PBEsol+DMFT gives orthorhombic Ti₂WMoS₈ [Imm2, no. 44] a largest lasting moment of a d shell in the paramagnet of 0.076 μB, a largest instantaneous moment of a d shell of 1.473 μB and a mass enhancement of the quasiparticles of 1.073.

PBEsol+DMFT gives Fe4Co3MnB4 [Amm2] a largest lasting moment of a d shell in the paramagnet of 2.351 μB and a largest instantaneous moment of a d shell of 2.862 μB.

PBEsol+DMFT gives tetragonal Fe₂Ir₄GaAl [P4/mmm, no. 123] a largest lasting moment of a d shell in the paramagnet of 2.889 μB and a largest instantaneous moment of a d shell of 3.031 μB.

PBEsol+DMFT predicts that cubic CoNi₅S₈ [F4̄3m, no. 216] has a largest lasting moment of a d shell in the paramagnet of 0.780 μB, a largest instantaneous moment of a d shell of 2.012 μB and a mass enhancement of the quasiparticles of 1.401.

PBEsol+DMFT predicts that trigonal AuNi₂InSb [P3m1, no. 156] has a largest lasting moment of a d shell in the paramagnet of 0.076 μB, a largest instantaneous moment of a d shell of 0.956 μB and a mass enhancement of the quasiparticles of 1.247.

PBEsol+DMFT gives triclinic HfTiZr₂O₂ [P1, no. 1] (at 3 GPa) a largest lasting moment of a d shell in the paramagnet of 0.090 μB, a largest instantaneous moment of a d shell of 1.509 μB and a mass enhancement of the quasiparticles of 1.072.

PBEsol+DMFT predicts that rhombohedral Co₃Al₂ [R3̄m, no. 166] has a largest lasting moment of a d shell in the paramagnet of 0.522 μB, a largest instantaneous moment of a d shell of 1.471 μB and a mass enhancement of the quasiparticles of 1.893.

PBEsol+DMFT gives orthorhombic V₃PtB₄ [Pmmm, no. 47] a largest lasting moment of a d shell in the paramagnet of 0.319 μB, a largest instantaneous moment of a d shell of 1.827 μB and a mass enhancement of the quasiparticles of 1.256.

PBEsol+DMFT gives rhombohedral Fe₂CoMn₃Ni₂ [R3m, no. 160] a largest lasting moment of a d shell in the paramagnet of 0.950 μB, a largest instantaneous moment of a d shell of 2.185 μB and a mass enhancement of the quasiparticles of 1.885.

PBEsol+DMFT gives tetragonal PdAl₂F₅ [P4/mmm, no. 123] (same cell size and shape as PdTl₂F₅) a largest lasting moment of a d shell in the paramagnet of 1.668 μB and a largest instantaneous moment of a d shell of 1.747 μB.

PBEsol+DMFT predicts that orthorhombic HfCoGe [Pnma, no. 62] (-2.4% (001) biaxial strain) has a largest lasting moment of a d shell in the paramagnet of 0.206 μB, a largest instantaneous moment of a d shell of 1.421 μB and a mass enhancement of the quasiparticles of 1.268.

PBEsol+DMFT gives tetragonal FeNi₃ [I4/mmm, no. 139] (same cell size and shape as FePd₃) a largest lasting moment of a d shell in the paramagnet of 2.828 μB and a largest instantaneous moment of a d shell of 2.952 μB.

PBEsol+DMFT predicts that AlB2-type chromium diboride [P6/mmm, no. 191] (+2% (0001) biaxial strain) has a largest lasting moment of a d shell in the paramagnet of 0.701 μB, a largest instantaneous moment of a d shell of 2.000 μB and a mass enhancement of the quasiparticles of 1.700.

PBEsol+DMFT predicts that cubic FePt (iron platinum) [Pm3̄m, no. 221] (remark: not the ground state) has a largest lasting moment of a d shell in the paramagnet of 2.829 μB and a largest instantaneous moment of a d shell of 2.969 μB.

PBEsol+DMFT gives orthorhombic VRuIrSi₃ [Pmm2, no. 25] a largest lasting moment of a d shell in the paramagnet of 0.280 μB and a largest instantaneous moment of a d shell of 1.835 μB.

PBEsol+DMFT gives tetragonal K₂CdTiO₄ [I4̄, no. 82] ([001]–[110] shear strain: +2.25%) a largest lasting moment of a d shell in the paramagnet of 0.037 μB and a largest instantaneous moment of a d shell of 1.221 μB.

PBEsol+DMFT gives orthorhombic VC (vanadium monocarbide) [Cmcm, no. 63] (same cell size and shape as VB) a largest lasting moment of a d shell in the paramagnet of 0.158 μB, a largest instantaneous moment of a d shell of 1.745 μB and a mass enhancement of the quasiparticles of 1.195.

PBEsol+DMFT predicts that tetragonal Fe₃CoAl₄ [P4/mmm, no. 123] (at 4 GPa) has a largest lasting moment of a d shell in the paramagnet of 0.558 μB, a largest instantaneous moment of a d shell of 1.700 μB and a mass enhancement of the quasiparticles of 1.647.

PBEsol+DMFT gives hexagonal TiZnAl [P6₃/mmc, no. 194] a largest lasting moment of a d shell in the paramagnet of 0.151 μB, a largest instantaneous moment of a d shell of 1.706 μB and a mass enhancement of the quasiparticles of 1.196.

PBEsol+DMFT predicts that trigonal Ba₃NbFe₂S₉ [P3̄m1, no. 164] has a largest lasting moment of a d shell in the paramagnet of 2.871 μB and a largest instantaneous moment of a d shell of 3.060 μB.

PBEsol+DMFT predicts that trigonal Co₂Al₂Ge [P3̄m1, no. 164] has a largest lasting moment of a d shell in the paramagnet of 0.121 μB, a largest instantaneous moment of a d shell of 1.330 μB and a mass enhancement of the quasiparticles of 1.296.

PBEsol+DMFT gives CsMnOsO6 [P-31m] a largest lasting moment of a d shell in the paramagnet of 1.824 μB and a largest instantaneous moment of a d shell of 2.441 μB.

PBEsol+DMFT gives CrPd [P4/mmm] a largest lasting moment of a d shell in the paramagnet of 4.008 μB and a largest instantaneous moment of a d shell of 4.149 μB.

PBEsol+DMFT gives C4H16Cl4FeN2 [P21/c] (at 0.5 GPa) a largest lasting moment of a d shell in the paramagnet of 3.854 μB and a largest instantaneous moment of a d shell of 3.874 μB.